DFT results

With r²SCAN+rVV10, we obtain for TiSe₂S (P2₁/m) a compression modulus of 39 GPa.

Calculations on CuMoO₂ (R3̄m) with r²SCAN+U yield a compression modulus of 142 GPa.

Calculations on Pt₂Si (P6̄2m) with r2SCAN yield a compression modulus of 218 GPa.

With r2SCAN, we obtain for Co₈AlSi₄ (R3̄m) a compression modulus of 221 GPa.

With r²SCAN+U, we obtain for MnFeO3 (C2/m) a compression modulus of 122 GPa.

Calculations on MgNiO2 (R-3m) with r²SCAN+U yield a compression modulus of 189 GPa.

Calculations on SrNi₂O₄ (P2₁/m) with r²SCAN+U yield a compression modulus of 129 GPa.

With r²SCAN+U, we obtain for CoAl₃O₆ (R32) a compression modulus of 261 GPa.

Calculations on CsCe(CO₃)₂ (C2/c) with r²SCAN+rVV10 yield a compression modulus of 56 GPa.

Calculations on Ho₈Os₆Ir₁₈B₅ (Pm3̄m) with r2SCAN yield a compression modulus of 245 GPa.

Calculations on HgNi₃XeO₈ (R3̄m) with r²SCAN+U yield a compression modulus of 83 GPa.

With r2SCAN, we obtain for BeSiAsP (Cc) a compression modulus of 92 GPa.

With r2SCAN, we obtain for BiGeSbO₆ (P312) a compression modulus of 159 GPa.

Calculations on ScB₂C₂ (Pbam) with r2SCAN yield a compression modulus of 200 GPa.

With r2SCAN, we obtain for VGe (P2₁3) a compression modulus of 168 GPa.

With r2SCAN, we obtain for AlV₃S₆ (P1̄) a compression modulus of 76 GPa.